Ti5VGa6 (Immm, #71), neutral missing Ga atom (next to 4 Ga, 6 Ti and 2 V), calculated in a cell of 36 atoms by DFT (LDA) => DOS near E_F (about ±0.4 eV) 0.758 states/eV per atom
NiCu3Al3 (R3m, #160) by DFT-PBEsol => formation enthalpy -0.18 eV atom⁻¹
LaPd8Cu4 (C2/m), neutral Pd-on-Cu antisite, 26-atom cell by DFT-HSE06 => DOS near E_F (about ±0.4 eV) 0.389 states/eV per atom
IrNiSe4 (C2/m, #12) by DFT (LDA) (remark: doubtful: it includes the strain energy of another functional's geometry) => formation enthalpy -0.21 eV atom⁻¹
α-Rb2Te (Pnma), (010) surface, 8.2 Å film by vdW-DF3-opt2 => calculated bandgap 1.14 eV; vs measured: bulk Rb2Te (phase not stated): band gap = 3.3 eV
SrAgTeF (P4/nmm), (100) surface, 8.6 Å film by DFT-HSE06 => CBM depth below vacuum 2.19 eV
MgAu6Ge (P4/mmm, #123), As incorporated on the Ge sublattice, 1 of 4 replaced by DFT-HSE06 => DOS near E_F (about ±0.4 eV) 0.268 states/eV per atom
antiperovskite Rb3AuO (Pm-3m), neutral H interstitial, 40-atom cell by DFT-r2SCAN (remark: doubtful) => cell spin magnetic moment 0.000 μ_B, largest atomic spin magnetic moment 0.097 μ_B
CaPtAl, film with its surfaces parallel to the (10-10) planes, ~12 Å thick, indexed on the ordered crystal's axes, outermost Ca replaced by Sr by DFT-r2SCAN => vacuum work function 2.19 eV
ZrCrB (P4/nmm, #129), (001) surface plane, 20.1 Å thick layer by DFT-r2SCAN => surface energy σ 1.75 J/m²
HfTa5Mn6 (Cmmm, #65), (010) surface plane, 12.9 Å thick layer by PBEsol+DMFT => long-time d-shell moment in the paramagnet (maximum over sites) 1.058 μ_B, maximum instantaneous local moment of a d shell 2.219 μ_B, mass enhancement m*/m 1.714
K2NaIrH6 (Fm-3m, #225) by r2SCAN+SOC => cell volume per atom 12.9 Å3/atom